r²SCAN + SOC predicts that free holes in ScSbSe₃ (No. 11) (remark: The undoped crystal's own electrons and holes change the coefficient by 10 μV/K or more up to 10¹⁸ per cm³ at 900 K, and the second set's often at heavier doping and lower temperature too. Those values hang on the gap, and on giving electrons and holes the same relaxation time. r2SCAN usually makes a gap too narrow. HSE06 gives these bands a gap of 1.08 eV) has a maximum S²σ/τ at 300 K of 3.5 ×10¹⁰ W/(m K² s), a maximum S²σ/τ at 600 K of 8.7 ×10¹⁰ W/(m K² s) and a maximum S²σ/τ at 900 K of 14 ×10¹⁰ W/(m K² s).
r²SCAN + SOC predicts that electrons in Ag3AsO4 (R3c) (remark: The undoped crystal's own electrons and holes change the coefficient by 10 μV/K or more up to 10¹⁹ per cm³ at 600 K and up to 10¹⁹ at 900 K, and the second set's often at heavier doping and lower temperature too. Those values hang on the gap, and on giving electrons and holes the same relaxation time. r2SCAN usually makes a gap too narrow. HSE06 gives these bands a gap of 1.40 eV) has a 600 K Seebeck coefficient when doped to 1e+18 carriers per cubic centimeter of -262 μV K⁻¹, a 600 K Seebeck coefficient when doped to 1e+19 carriers per cubic centimeter of -258 μV K⁻¹ and a 600 K Seebeck coefficient when doped to 1e+20 carriers per cubic centimeter of -110 μV K⁻¹.